We ran ωB97M-V/SMD//B3LYP-D4 with no outer waters on [Ru(NH$_{3}$)(OH)$_{4}$(H$_{2}$O)](aq) (geometry: octahedral, multiplicity: 3) and found that its Wiberg bond index (WBI) for Ru–N(ammonia) is 0.36, its lowest Ru–OH WBI is 0.60, its max. WBI(Ru–OH) is 0.70 and its Ru–OH₂ bond order (Wiberg) is 0.24. When aqueous [Ru(NH3)(H2O)5]³⁺ (octahedral, doublet) is calculated with ωB97M-V/SMD//B3LYP-D4 with no outer waters, the Wiberg bond index (WBI) for Ru–N(ammonia) is 0.50, the lowest Ru–OH2 Wiberg bond index is 0.28 and the highest Wiberg bond index (WBI) between Ru and a coordinated water molecule is 0.41.